Simulation summary

At the optB88-vdW//r2SCAN+rVV10 level, the reaction MoO2Cl2 → MoO2Cl* + Cl* at a full inhibitor layer of trimethoxy(propyl)silane (bound by Si(nPr)(OMe)3 → SiC6H15O3* + ½ H2; 1.9 per nm²), less one molecule per cell, on bare Ru(0001) (1.57 nm² cell) (remark: not checked against measurements) shows a reaction energy to the adsorbed products, relative to the separated reactants of -3.56 eV.

At the r2SCAN+rVV10//rev-vdW-DF2 level, decomposition of adsorbed Al(CH₃)₃F to adsorbed Al(CH₃)₂F and adsorbed CH₃ on the Mo(321) surface (remark: this method puts whole depositions too far uphill; a bond is so stretched that an adsorbate may be little more than its pieces) shows a ΔEr (each adsorbed species calculated separately) of -1.45 eV.